First-principles data

| Formula | System | Theory | Remark | Result |
|---|---|---|---|---|
| the aqueous cleavage of the Si-Si bond of Si(SiH3)3-SiH3 (a cluster model of silicon) by F⁻ | 3 further explicit waters, etchant at 1 mol/L, direct path with no adduct | PBE0-D3(BJ)/SMD//B3LYP-D4 | this method missed its lab check | maximum Gibbs energy rise from the reactants or any minimum to a later transition state at 25 °C 137.7 kJ/mol; common logarithm of the transition-state theory (TST) rate per bond per second in 1 molar etchant at 25 °C -11.3 |
| aqueous cleavage of the Si-H bond of Si(OSiH3)3-H (a cluster model of silicon's native oxide) by water (helped by HF) | 3 extra explicit H2O, [etchant] = 1 M, associative alternative to the lowest pathway found | ωB97M-V/SMD//B3LYP-D4 | this method missed its lab check | maximum Gibbs energy rise from the reactants or any minimum to a later transition state at 25 °C 133.3 kJ/mol |
| Si–C bond cleavage by aqueous F⁻ in the low-k organosilicate cluster model Si(OSiH3)(OH)2-CH3 | 3 additional explicit water molecules, 1 M etchant, associative mechanism | ωB97M-V/C-PCM//B3LYP-D4 | this method missed its lab check | maximum Gibbs energy rise from the reactants or any minimum to a later transition state at 25 °C 158.4 kJ/mol; common logarithm of the transition-state theory (TST) rate per bond per second in 1 molar etchant at 25 °C -15.0 |
| Ge–Si oxidation by HO2⁻(aq) in SiGe modeled as the Ge(SiH3)(OH)2-SiH3 cluster | +3 explicit H₂O, c(etchant) = 1 mol/L, stepwise oxidation, alternative to the most favorable path found | LC-ωPBE-D3(BJ)/SMD//B3LYP-D4 | this method missed its lab check; ωB97M-V's barriers for Ge and SiGe are far above those from measured etch rates | maximum Gibbs energy rise from the reactants or any minimum to a later transition state at 25 °C 60.2 kJ/mol |
| the aqueous cleavage of the B-N bond of B(OH)2-NHB(NH2)2 (a cluster model of boron nitride) by HF with H3O⁺ | 3 further explicit waters, etchant at 1 mol/L, its parts already together, associative path | PBE0-D3(BJ)/SMD//B3LYP-D4 | this method missed its lab check | maximum Gibbs energy rise from the reactants or any minimum to a later transition state at 25 °C 44.2 kJ/mol; decadic logarithm of the Eyring–Polanyi rate per bond in s⁻¹ at 25 °C with the pre-formed etchant complex at 1 mol dm⁻³ 5.0 |
| cleavage of the Si–O bond in the Al silicate model cluster Si(OH)3-OAl(OH)2(H2O) by aqueous HF | 3 extra explicit H2O, [etchant] = 1 M, associative alternative to the lowest pathway found | ωB97M-V/C-PCM//B3LYP-D4 | this method missed its lab check; the metal has fewer neighbors than in many solids, so may react far more easily than its film; the metal may hold too few waters; forms with a further bridge, which can be much lower, were left out | maximum Gibbs energy rise from the reactants or any minimum to a later transition state at 25 °C 78.2 kJ/mol |
| the aqueous cleavage of the Ge-F bond of [GeF5-F]²⁻ by OH⁻ | 3 further explicit waters, etchant at 1 mol/L, dissociative path | ωB97M-V/C-PCM//B3LYP-D4 | this method missed its lab check; continuum solvation is poor at so high a charge; rough, as its top isn't a saddle | maximum Gibbs energy rise from the reactants or any minimum to a later transition state at 25 °C 156.3 kJ/mol; common logarithm of the transition-state theory (TST) rate per bond per second in 1 molar etchant at 25 °C -14.6 |
| aqueous oxidation of the Si-Si bond of SiH3-SiH3 (a cluster model of silicon) by H2O2 with HF | extra explicit H2O: 3, etchant: 1 M and preassociated, oxidation: single-step | PBE0-D3(BJ)/SMD//B3LYP-D4 | this method missed its lab check | maximum Gibbs energy rise from the reactants or any minimum to a later transition state at 25 °C 117.1 kJ/mol; decadic logarithm of the Eyring–Polanyi rate per bond in s⁻¹ at 25 °C with the pre-formed etchant complex at 1 mol dm⁻³ -7.7 |
| the aqueous cleavage of the Ge-Ge bond of Ge(GeH3)(OH)2-GeH3 (a cluster model of germanium) by OH⁻ with N(CH3)4⁺ | 3 further explicit waters, etchant at 1 mol/L, its parts already together, associative path | ωB97M-V/SMD//B3LYP-D4 | this method missed its lab check; ωB97M-V's barriers for Ge and SiGe are far above those from measured etch rates | maximum Gibbs energy rise from the reactants or any minimum to a later transition state at 25 °C 63.0 kJ/mol; decadic logarithm of the Eyring–Polanyi rate per bond in s⁻¹ at 25 °C with the pre-formed etchant complex at 1 mol dm⁻³ 1.7 |
| hydrolysis of the Si–C bond of Si(OH)F2-CH3 (a low-k organosilicate cluster model) in aqueous solution | 3 additional explicit water molecules, pure water, associative pathway, not the lowest one found | r2SCAN-D4/SMD//B3LYP-D4 | this method missed its lab check | maximum Gibbs energy rise from the reactants or any minimum to a later transition state at 25 °C 145.2 kJ/mol |
| the aqueous cleavage of the Ge-Si bond of Ge(OH)2F-SiH3 (a cluster model of SiGe) by F⁻ | 3 further explicit waters, etchant at 1 mol/L, an alternative to the lowest path found, associative path | ωB97M-V/C-PCM//B3LYP-D4 | this method missed its lab check; ωB97M-V's barriers for Ge and SiGe are far above those from measured etch rates | maximum Gibbs energy rise from the reactants or any minimum to a later transition state at 25 °C 152.2 kJ/mol |
| aqueous cleavage of the Si-C bond of Si(OH)3-C≡CH (a cluster model of a low-k film, as made or after a plasma) by OH⁻ | 3 additional explicit water molecules, 1 M etchant, associative mechanism | DLPNO-CCSD(T)/CBS//B3LYP-D4 plus ωB97M-V/SMD solvation | this method missed its lab check | maximum Gibbs energy rise from the reactants or any minimum to a later transition state at 25 °C 59.5 kJ/mol; common logarithm of the transition-state theory (TST) rate per bond per second in 1 molar etchant at 25 °C 2.4 |
| aqueous scission of the silicon–oxygen bond in Si(OSiH3)2(OH)-OSiH3 (a molecular model for SiO2) by H3PO4 in the presence of H3O⁺ | associative mechanism, not the lowest pathway located, 3 additional explicit waters, preformed etchant complex at 1 mol/L | ωB97M-V/C-PCM//B3LYP-D4 | this method missed its lab check | maximum Gibbs energy rise from the reactants or any minimum to a later transition state at 25 °C 70.6 kJ/mol |
| Ge–H bond rupture in aqueous medium with F⁻ as the etching species (SiGe represented by the cluster Ge(SiH3)3–H) | reactants plus 3 explicit H2O, etchant conc. 1 M, direct non-adduct route | LC-ωPBE-D3(BJ)/SMD//B3LYP-D4 | this method missed its lab check; a lower path may exist; ωB97M-V's barriers for Ge and SiGe are far above those from measured etch rates | maximum Gibbs energy rise from the reactants or any minimum to a later transition state at 25 °C 195.7 kJ/mol; common logarithm of the transition-state theory (TST) rate per bond per second in 1 molar etchant at 25 °C -21.5 |
| hydrolysis of the Ge–Si bond in the SiGe cluster model GeH(SiH3)F-SiH3 by H2O in aqueous solution | neat H₂O, associative path, 3 added explicit H₂O | PBE0-D3(BJ)/SMD//B3LYP-D4 | this method missed its lab check; ωB97M-V's barriers for Ge and SiGe are far above those from measured etch rates | maximum Gibbs energy rise from the reactants or any minimum to a later transition state at 25 °C 154.5 kJ/mol; log10 of the pseudo-first-order Eyring rate constant per bond in s⁻¹ at 25 °C in pure water -14.3 |
| the aqueous cleavage of the Ti-O bond of Ti(OH)3-OTi(OH)3 (a cluster model of TiO2) by HF with H3O⁺ | 3 further explicit waters, etchant at 1 mol/L, its parts already together, a path on which the metal first binds the new group | r2SCAN-D4/SMD//B3LYP-D4 | this method missed its lab check; the metal has fewer neighbors than in many solids, so may react far more easily than its film; the metal may hold too few waters; ωB97M-V's barriers on metals are below measured ones; forms with a further bridge, which can be much lower, were left out | maximum Gibbs energy rise from the reactants or any minimum to a later transition state at 25 °C 48.7 kJ/mol; decadic logarithm of the Eyring–Polanyi rate per bond in s⁻¹ at 25 °C with the pre-formed etchant complex at 1 mol dm⁻³ 4.3 |
| Si–O bond cleavage in Si(OH)3-OSiH3 (a cluster model of SiO2) by HF2⁻ in aqueous solution | 2 extra explicit H2O, [etchant] = 1 M, associative alternative to the lowest pathway found | DLPNO-CCSD(T)/CBS//B3LYP-D4 plus ωB97M-V/SMD solvation | this method missed its lab check | maximum Gibbs energy rise from the reactants or any minimum to a later transition state at 25 °C 48.4 kJ/mol |
| F⁻ attack on a Zr(OH)3-OZr(OH)3 cluster representing ZrO2 with Zr–O bond rupture in aqueous medium | explicit solvation by 3 further H2O, 1 mol dm⁻³ etchant, mechanism in which the metal first coordinates the new ligand | r2SCAN-D4/SMD//B3LYP-D4 | this method missed its lab check; the metal has fewer neighbors than in many solids, so may react far more easily than its film; the metal may hold too few waters; ωB97M-V's barriers on metals are below measured ones; forms with a further bridge, which can be much lower, were left out | Δ‡G at 25 °C (greatest increase from the reactants or any preceding local minimum, counting those off the path) 49.8 kJ/mol; common logarithm of the transition-state theory (TST) rate per bond per second in 1 molar etchant at 25 °C 4.1 |
| Ge–Si bond scission in aqueous Ge(SiH3)(OH)2-SiH3, a molecular model of SiGe, by H2O with the aid of H3PO4 | 3 extra explicit H2O, [etchant] = 1 M, direct, adduct-free alternative to the lowest pathway found | LC-ωPBE-D3(BJ)/SMD//B3LYP-D4 | this method missed its lab check; ωB97M-V's barriers for Ge and SiGe are far above those from measured etch rates | maximum Gibbs energy rise from the reactants or any minimum to a later transition state at 25 °C 184.5 kJ/mol |
| Si–O bond cleavage in SiF3-OSiH3 (a cluster model of SiO2) by NH2O⁻ in aqueous solution | 3 additional explicit water molecules, 1 M etchant, associative mechanism | DLPNO-CCSD(T)/CBS//B3LYP-D4 plus ωB97M-V/SMD solvation | this method missed its lab check | maximum Gibbs energy rise from the reactants or any minimum to a later transition state at 25 °C 63.1 kJ/mol; common logarithm of the transition-state theory (TST) rate per bond per second in 1 molar etchant at 25 °C 1.7 |
| aqueous cleavage of the Si-N bond of Si(OSi(OH)3)(OH)2-NHSiH3 (a cluster model of nitride with silica on it) by water (helped by H3PO4) | 3 additional explicit water molecules, 1 M etchant, associative mechanism | ωB97M-V/SMD//B3LYP-D4 | this method missed its lab check; ωB97M-V's Si-N barriers are far below those from measured etch rates | maximum Gibbs energy rise from the reactants or any minimum to a later transition state at 25 °C 39.1 kJ/mol; common logarithm of the transition-state theory (TST) rate per bond per second in 1 molar etchant at 25 °C 5.9; Eyring log(k2/M⁻¹ s⁻¹) per bond at 25 °C and infinite dilution 5.9 |
| Si-H cleavage reaction between the OH⁻ anion and SiGe in aqueous media (cluster model: SiH2(GeH3)-H) | 3 extra explicit H2O, [etchant] = 1 M, associative alternative to the lowest pathway found | r2SCAN-D4/SMD//B3LYP-D4 | this method missed its lab check | maximum Gibbs energy rise from the reactants or any minimum to a later transition state at 25 °C 69.7 kJ/mol |
| Ge–Si oxidation by HO2⁻(aq) in SiGe modeled as the Ge(GeH3)(SiH3)(OH)-SiH3 cluster | stepwise oxidative pathway, 1 M etchant, 3 added explicit waters | ωB97M-V/C-PCM//B3LYP-D4 | this method missed its lab check; ωB97M-V's barriers for Ge and SiGe are far above those from measured etch rates | maximum Gibbs energy rise from the reactants or any minimum to a later transition state at 25 °C 45.6 kJ/mol; common logarithm of the transition-state theory (TST) rate per bond per second in 1 molar etchant at 25 °C 4.8 |
| Ge–H bond cleavage in the germanium cluster model Ge(GeH3)3-H by OH⁻ in aqueous solution | reactants plus 3 explicit H2O, etchant conc. 1 M, direct non-adduct route | r2SCAN-D4/SMD//B3LYP-D4 | this method missed its lab check; rough, as its top isn't a saddle; ωB97M-V's barriers for Ge and SiGe are far above those from measured etch rates | maximum Gibbs energy rise from the reactants or any minimum to a later transition state at 25 °C 126.8 kJ/mol; common logarithm of the transition-state theory (TST) rate per bond per second in 1 molar etchant at 25 °C -9.4 |